Calculated properties

Compound & Symmetry & System & Functional & net magnetic moment μ [μ_B/atom] \\
\hline
BaVCr₂O₇ & Pmmn, #59 & - & DFT-r2SCAN & 0.3 \\
CsCrFe₄O₇ & Cmc2₁, #36 & - & DFT-r2SCAN & 0.2 \\
SrVCr₂O₇ & Pmmn, #59 & - & DFT-r2SCAN & 0.5 \\
Mg₄NiCu & P6₂22, #180 & - & DFT-PBE & 0.0 \\
Fe5Co2 & Fmmm & +0.8% biaxial strain in the (001) plane & DFT-r2SCAN & 2.4 \\
ScAu₂FeO₄ & C2/m, #12 & ε_biax = -0.5% in the (001) plane & DFT-r2SCAN & 0.0 \\
CoRhAl & P3m1, #156 & - & DFT-PBEsol & 0.3 \\
CuCo₂Ge₂ & Pmma, #51 & - & DFT (LDA) & 0.0 \\